Calculated properties

Task: estimate the r2SCAN meta-GGA result for tetragonal Bi1 La2 Rh4 Sn3 (space group P-4m2).
Answer: mean Bader charge (La) 1.61 e, mean Bader charge (Rh) -0.96 e, mean Bader charge (Sn) 0.20 e and mean Bader charge (Bi) 0.04 e

Q: What does r2SCAN+rVV10 give for BiRh2Te2 (space group P63/mmc)?
A: The mean Bader charge (Bi) is 0.48 e, the mean Bader charge (Rh) is -0.35 e and the mean Bader charge (Te) is 0.11 e.

Task: estimate the r2SCAN meta-GGA result for hexagonal In4 Ni2 Y3 (space group P-6).
Answer: mean Bader charge (Y) 1.57 e, mean Bader charge (Ni) -1.18 e and mean Bader charge (In) -0.58 e

Q: What does r2SCAN+rVV10 give for monoclinic Cl6 Hg1 Rb2 Sr1 (space group P2₁/c)?
A: The mean Bader charge (Rb) is 0.87 e, the mean Bader charge (Sr) is 1.61 e, the mean Bader charge (Hg) is 0.99 e and the mean Bader charge (Cl) is -0.72 e.

Task: estimate the r2SCAN meta-GGA result for LaTiO2N (space group P21).
Answer: mean Bader charge (La) 2.08 e, mean Bader charge (Ti) 2.19 e, mean Bader charge (O) -1.34 e and mean Bader charge (N) -1.59 e

Task: estimate the r2SCAN+rVV10 result for rhombohedral As1 Bi3 S3 Te3 (space group R3m).
Answer: mean Bader charge (Bi) 1.07 e, mean Bader charge (As) 0.42 e, mean Bader charge (Te) -0.30 e and mean Bader charge (S) -0.90 e

Task: estimate the r2SCAN+rVV10 result for monoclinic Cs1 Rb1 S1 Se2 Si1 (space group C2/m).
Answer: mean Bader charge (Cs) 0.80 e, mean Bader charge (Rb) 0.82 e, mean Bader charge (Si) 2.44 e, mean Bader charge (Se) -1.32 e and mean Bader charge (S) -1.43 e

Q: What does r2SCAN meta-GGA give for CaPd8Pt4 (space group I4/mmm)?
A: The mean Bader charge (Ca) is 1.50 e, the mean Bader charge (Pd) is -0.03 e and the mean Bader charge (Pt) is -0.31 e.

Q: What does r2SCAN meta-GGA give for K2HfF6 (space group Fm-3m)?
A: The mean Bader charge (K) is 0.92 e, the mean Bader charge (Hf) is 2.85 e and the mean Bader charge (F) is -0.78 e.

Q: What does r2SCAN+rVV10 give for FrNaAg2Po2 (space group P-3m1)?
A: The mean Bader charge (Fr) is 0.73 e, the mean Bader charge (Na) is 0.83 e, the mean Bader charge (Ag) is -0.06 e and the mean Bader charge (Po) is -0.72 e.

Task: estimate the r2SCAN meta-GGA result for monoclinic Cd1 Cs1 Cu1 O2 (space group P2/c).
Answer: mean Bader charge (Cs) 0.84 e, mean Bader charge (Cu) 0.49 e, mean Bader charge (Cd) 1.07 e and mean Bader charge (O) -1.20 e

Q: What does r2SCAN meta-GGA give for tetragonal Ag1 Cu1 Ti1 (space group P4/nmm)?
A: The mean Bader charge (Cu) is -0.56 e and the mean Bader charge (Ag) is -0.10 e.

Task: estimate the r2SCAN meta-GGA result for cubic H6 Na1 Rh1 Sr1 (space group F-43m).
Answer: mean Bader charge (Na) 0.86 e, mean Bader charge (Sr) 1.54 e, mean Bader charge (Rh) 0.04 e and mean Bader charge (H) -0.41 e

Q: What does r2SCAN meta-GGA give for hexagonal La3 Pd5 (space group P-62m)?
A: The mean Bader charge (La) is 1.50 e and the mean Bader charge (Pd) is -0.90 e.

Task: estimate the r2SCAN+rVV10 result for monoclinic Cl2 I1 Y1 (space group C2/m).
Answer: mean Bader charge (Y) 2.11 e, mean Bader charge (I) -0.64 e and mean Bader charge (Cl) -0.74 e

Q: What does r2SCAN meta-GGA give for tetragonal La1 P1 Pd2 Si1 (space group I4mm)?
A: The mean Bader charge (La) is 1.61 e, the mean Bader charge (Pd) is -0.51 e, the mean Bader charge (Si) is 0.49 e and the mean Bader charge (P) is -1.07 e.

Task: estimate the r2SCAN meta-GGA result for Ti12Sn3Sb (space group Pmmm).
Answer: mean Bader charge (Ti) 0.60 e, mean Bader charge (Sn) -1.80 e and mean Bader charge (Sb) -1.81 e

Task: estimate the r2SCAN meta-GGA result for RbNiPu2S4 (space group Cmcm).
Answer: mean Bader charge (Rb) 0.82 e, mean Bader charge (Ni) 0.47 e, mean Bader charge (Pu) 1.76 e and mean Bader charge (S) -1.20 e

Task: estimate the r2SCAN meta-GGA result for rhombohedral Cu3 Ni1 (space group R-3m).
Answer: mean Bader charge (Ni) -0.05 e and mean Bader charge (Cu) 0.02 e

Task: estimate the r2SCAN meta-GGA result for Ti5MoFe4 (space group P4/mmm).
Answer: mean Bader charge (Ti) 1.26 e, mean Bader charge (Mo) -1.05 e and mean Bader charge (Fe) -1.32 e

Task: estimate the r2SCAN meta-GGA result for cubic Co1 Ga1 Pt1 Sc1 (space group F-43m).
Answer: mean Bader charge (Sc) 1.57 e, mean Bader charge (Co) -0.20 e, mean Bader charge (Pt) -1.64 e and mean Bader charge (Ga) 0.26 e

Q: What does r2SCAN meta-GGA give for Zr3Zn (space group Pmma)?
A: The mean Bader charge (Zr) is 0.41 e and the mean Bader charge (Zn) is -1.23 e.

Q: What does r2SCAN+rVV10 give for trigonal Cl6 Hf1 In1 Na1 (space group P-31c)?
A: The mean Bader charge (Na) is 0.88 e, the mean Bader charge (In) is 0.86 e, the mean Bader charge (Hf) is 2.50 e and the mean Bader charge (Cl) is -0.71 e.

Q: What does r2SCAN+rVV10 give for C15H8F3NO2 (space group Cc)?
A: The mean Bader charge (C) is 0.33 e, the mean Bader charge (H) is 0.09 e, the mean Bader charge (O) is -1.20 e, the mean Bader charge (N) is -1.29 e and the mean Bader charge (F) is -0.68 e.